Calculated properties

Calculations on a Ge monomer on Fe(100) with transition-state theory on r2SCAN+rVV10 with RPBE's prefactor (remark: this method missed its lab check on barriers; the prefactor is assumed, and may be tenfold off) yield a rate constant kex(25 °C) per path for exchange with a surface atom of 1.2e-08 s⁻¹, a rate constant kex(100 °C) per path for exchange with a surface atom of 0.00016 s⁻¹, a rate constant kex(250 °C) per path for exchange with a surface atom of 7.6 s⁻¹ and a rate constant kex(400 °C) per path for exchange with a surface atom of 3000 s⁻¹.
With transition-state theory on PBEsol with r2SCAN+rVV10's prefactor, we obtain for a lone Cu adatom on the Si-alloyed Ta(110) surface, with Si in 25% of top-layer sites (remark: not checked against measurements; probably depends on the cell's size; the added element's arrangement is assumed; the prefactor is assumed, and may be tenfold off) a rate constant kex(25 °C) per path for exchange with a surface atom of 64 s⁻¹, a rate constant kex(100 °C) per path for exchange with a surface atom of 9500 s⁻¹, a rate constant kex(250 °C) per path for exchange with a surface atom of 2.8e+06 s⁻¹ and a rate constant kex(400 °C) per path for exchange with a surface atom of 6.6e+07 s⁻¹.
Calculations on Ti/Al(111) (single adatom, 1.5% biaxial tensile strain) with transition-state theory on r2SCAN+rVV10 (remark: not checked against measurements; the prefactor is assumed, and may be tenfold off) yield a rate constant kex(25 °C) per path for exchange with a surface atom of 1.5 s⁻¹, a rate constant kex(100 °C) per path for exchange with a surface atom of 440 s⁻¹, a rate constant kex(250 °C) per path for exchange with a surface atom of 300000 s⁻¹ and a rate constant kex(400 °C) per path for exchange with a surface atom of 1.1e+07 s⁻¹.
Calculations on a Re monomer on Rh(100) with transition-state theory on r2SCAN+rVV10 (remark: this method missed its lab check on barriers; the adatom is metastable, as it's lower once it enters or rearranges the surface; the program warned about an electronic state; the prefactor is assumed, and may be tenfold off) yield a rate constant kex(25 °C) per path for exchange with a surface atom of 86 s⁻¹, a rate constant kex(100 °C) per path for exchange with a surface atom of 11000 s⁻¹, a rate constant kex(250 °C) per path for exchange with a surface atom of 2.9e+06 s⁻¹ and a rate constant kex(400 °C) per path for exchange with a surface atom of 6.4e+07 s⁻¹.
Calculations on a single Ga adatom on Pd(100) with transition-state theory on r2SCAN+rVV10 with PBEsol's prefactor (remark: this method missed its lab check on barriers; the slab's magnetism may be an artefact; the prefactor is assumed, and may be tenfold off) yield a rate constant kex(25 °C) per path for exchange with a surface atom of 1.0 s⁻¹, a rate constant kex(100 °C) per path for exchange with a surface atom of 380 s⁻¹, a rate constant kex(250 °C) per path for exchange with a surface atom of 310000 s⁻¹ and a rate constant kex(400 °C) per path for exchange with a surface atom of 1.3e+07 s⁻¹.
With transition-state theory on RPBE with r2SCAN+rVV10's prefactor, we obtain for an Al monomer on W(100) (remark: the same calculation in r2SCAN+rVV10 missed its lab check on barriers; the prefactor is assumed, and may be tenfold off) a rate constant kex(25 °C) per path for exchange with a surface atom of 3.3e-17 s⁻¹, a rate constant kex(100 °C) per path for exchange with a surface atom of 2.7e-11 s⁻¹, a rate constant kex(250 °C) per path for exchange with a surface atom of 0.00015 s⁻¹ and a rate constant kex(400 °C) per path for exchange with a surface atom of 0.81 s⁻¹.
With transition-state theory on PBEsol with r2SCAN+rVV10's prefactor, we obtain for a Zr monomer on Cu(100) (remark: the same calculation in r2SCAN+rVV10 missed its lab check on barriers; the prefactor is assumed, and may be tenfold off) a rate constant kex(25 °C) per path for exchange with a surface atom of 13 s⁻¹, a rate constant kex(100 °C) per path for exchange with a surface atom of 2500 s⁻¹, a rate constant kex(250 °C) per path for exchange with a surface atom of 980000 s⁻¹ and a rate constant kex(400 °C) per path for exchange with a surface atom of 2.7e+07 s⁻¹.